crystal & case & theory & remark & transition-state energy (relative to the separated reactants) [eV] & activation barrier (from the adsorbed state) [eV] & shift of the transition-state energy by the inhibitor (inhibited less uninhibited surface, each at its best site) [eV] \\
\hline
amorphous SiO$_{2}$ surface with an OH density of 4.1 nm⁻² & reaction Ru(acac)2(CO)2 → Ru(acac)2(CO)* + CO (Ru(acac)2(CO)2 = bis(acetylacetonato)dicarbonylruthenium) at a full inhibitor layer of (dimethylamino)trimethylsilane (bound by SiMe3(NMe2) + H* → SiC3H9* + C2H7N; 2.8 per nm²), 1.45 nm² supercell & r²SCAN+rVV10 & not checked against measurements; a higher saddle may lie on the way; from a constrained structure, not a true saddle; one patch of a glass that a learned potential made; the slab has a lower form & 2.37 & 3.18 & 1.56 \\